## Ca2BN2I (R-3m)
HSE06 results
theoretical band-gap energy: 3.8 eV

## trigonal Ca2MgO3 (P-3m1)
DD-RSH-CAM results
theoretical band-gap energy: 7.7 eV

## Fe3Al2Sn (P-3m1)
r2SCAN+SOC results
theoretical band-gap energy: 0.0 eV

## ZnCd2C3N6 (C2/m), +2% biaxial strain in the (010) plane
r2SCAN results
wavenumber of the lowest-lying optical phonon at the Brillouin zone centre (negative if imaginary): 82.63 cm⁻¹
⟨ε∞⟩: 4.261
mean long-wavelength refractive index: 2.064

## Ti2Si3C5 (P3m1), on the lattice of W2Si3C5
evGW0@r2SCAN results
theoretical band-gap energy: 1.1 eV

## cubic AgCdIrH6 (F-43m), on the lattice of NaCdIrH6
revTPSS results
theoretical minimum direct band gap: 3.201 eV

## rhombohedral Hf2Mn3Ir (R-3m), -3% biaxial strain in the (11-20) plane
r2SCAN results
remark: not the ground state
wavenumber of the lowest-lying optical phonon at the Brillouin zone centre (negative if imaginary): 112.9 cm⁻¹

## monoclinic FrBrCl (C2/m)
r2SCAN results
εs: 9